DFT results

1. trigonal Ru2Nb4CN in P-3m1: RPBE N(E) within ~0.2 eV of E_F 0.727 states/eV per atom
2. orthorhombic gallium (Ga) in Cmce: DFT (r2SCAN) N(E) within ~0.2 eV of E_F 0.172 states/eV per atom, average v_F 8.557 10⁵ m/s, ħω_p (directional average) 5.453 eV, bulk resistivity × MFP, directional mean 20.88 10⁻¹⁶ Ω m²
3. Ti2CSn MAX phase: DFT (r2SCAN) N(E) within ~0.2 eV of E_F 0.435 states/eV per atom
4. CaCu5-type Cu5Y in P6/mmm: DFT (LDA) N(E) within ~0.2 eV of E_F 0.518 states/eV per atom
5. tetragonal RuMoNb2 in P4/mmm: DFT-PBE N(E) within ~0.2 eV of E_F 0.469 states/eV per atom, average v_F 3.836 10⁵ m/s
6. hexagonal MgLi in P-6m2, using the LiPt cell parameters: DFT-PBE N(E) within ~0.2 eV of E_F 0.430 states/eV per atom, average v_F 7.545 10⁵ m/s
7. NaAlSi in P4/nmm, +2% biaxial strain in the (001) plane, other dimensions held: DFT-PBEsol N(E) within ~0.2 eV of E_F 0.140 states/eV per atom, ħω_p (directional average) 2.175 eV, ω_p (basal plane) 2.649 eV, c-axis Drude plasma frequency 0.408 eV, bulk resistivity × MFP, directional mean 50.27 10⁻¹⁶ Ω m², product of resistivity and electron mean free path in the ab plane 34.07 10⁻¹⁶ Ω m²
8. hexagonal ordered Zr0.5Hf0.5C in P-6m2, using the ZrWC2 cell parameters: DFT-PBEsol N(E) within ~0.2 eV of E_F 0.165 states/eV per atom, average v_F 4.921 10⁵ m/s
9. GeCoSi in F-43m: DFT (LDA) N(E) within ~0.2 eV of E_F 0.419 states/eV per atom, average v_F 6.653 10⁵ m/s
10. 4H-Ag in P63/mmc, at 5 GPa: DFT (LDA) N(E) within ~0.2 eV of E_F 0.263 states/eV per atom, average v_F 13.83 10⁵ m/s
11. cubic In2Bi in Fm-3m, using the AuIn2 cell parameters: DFT (LDA) (remark: doubtful) N(E) within ~0.2 eV of E_F 0.540 states/eV per atom
12. Heusler SnAg2Li: WC N(E) within ~0.2 eV of E_F 0.228 states/eV per atom, average v_F 12.13 10⁵ m/s
13. cubic In3Rh in Pm-3m: optB88-vdW (remark: doubtful) N(E) within ~0.2 eV of E_F 0.670 states/eV per atom
14. γ-TiAl in P4/mmm, -1.5% biaxial strain in the (001) plane: DFT-PBEsol N(E) within ~0.2 eV of E_F 0.924 states/eV per atom, average v_F 3.693 10⁵ m/s, ħω_p (directional average) 5.073 eV, ω_p (basal plane) 5.248 eV, c-axis Drude plasma frequency 4.703 eV, bulk resistivity × MFP, directional mean 8.280 10⁻¹⁶ Ω m²
15. Ge2SiC in P-4m2, +1.5% biaxial strain in the (001) plane: r²SCAN+rVV10 N(E) within ~0.2 eV of E_F 0.041 states/eV per atom, strain-induced change in total energy 4.988 meV/atom, direction-averaged in-plane stress σ_ip (positive for tension) 3.184 GPa
16. Nb2Mo3 in R-3m: PBE+SOC N(E) within ~0.2 eV of E_F 0.576 states/eV per atom